DFT results

| Formula | System | Theory | Remark | Result |
|---|---|---|---|---|
| SH/H-terminated Ge(100)-(2×1) (one of each per dimer, all SH on the same side of the dimer row) | gain peak (mostly the antisymmetric N-C stretch of CH3 bonded to N) in the infrared difference spectrum (after less before, reacting groups only, field normal to the surface, 20 cm-1 line width) of the step S-H* + Hf(NMe2)4 → S-Hf(NMe2)3* + HNMe2, 1.3 nm² cell | r2SCAN+rVV10 | the product may have lower forms | harmonic vibrational frequency 1180 cm-1 |
| silicon | complex formed by the C interstitial and a substitutional S atom, charge +1, Cs symmetry, local vibrational mode: the 2nd highest of 2 | HSE06 at r2SCAN's lattice | - | vibrational wavenumber in the harmonic approximation using a cell with 64 sites and a single k point 792 cm-1 |
| Al2O3 (amorphous, surface OH: 7.2 nm⁻²) | band of the Al-O stretch of OH bonded to Al (mixed with the motion of the slab's own bonds; the higher in wavenumber of 2 such; one mode per cell) at the reacting site before the step O-H* + HfCl4 → O-HfCl3* + HCl, 1.1 nm² cell | r2SCAN+rVV10 | such values missed their lab check in r2SCAN+rVV10; one small patch, and a learned potential made the glass; other bonds also changed, which the equation doesn't show | harmonic vibrational frequency 836 cm-1 |
| cubic diamond (carbon) | complex formed by interstitial C and a substitutional Mg atom, charge -1, C1 but nearly Cs symmetry, local vibrational mode: the highest of 2 found about its light atoms, mostly of atoms other than the defect's C | RPBE at r2SCAN's lattice | - | harmonic frequency 1860 cm-1 |